InGaZnO4 (space group P2/m), Ir on Ga's site, with its cations ordered, in its lowest form at each charge by DD-r²SCAN (remark: not checked against measurements) → Ω_rel at q = 0 6.0 Å^3
LiF in its bulk form (space group Fm-3m), etch reaction LiF(s) + HBr(g) → LiBr(g) + HF(g) by RPBE//r²SCAN+rVV10 (remark: only r2SCAN+rVV10 has a lab check's verdict) → overall reaction energy per atom removed 1.91 eV
pristine (0001) facet of Ru, ordered monolayer of the thiol C12H26S (R-SH → RS* + ½ H2, R = dodecyl), 3.97 molecules per nm², 1 per cell by rev-vdW-DF2 (remark: this kind of calculation missed its lab check; such changes were mostly too negative) → overlayer-induced change in work function ΔW -1.53 eV
intermediate in the aqueous oxidation of the Si-H bond of Si(OSiH3)(SiH3)(OH)-H (a cluster model of silicon with oxygen) by peracetic acid, 3 further explicit waters, etchant at 1 mol/L, multistep oxidation; at this point: adduct by B3LYP-D4/C-PCM → silicon–hydrogen separation along the bond to the leaving group 1.489 Å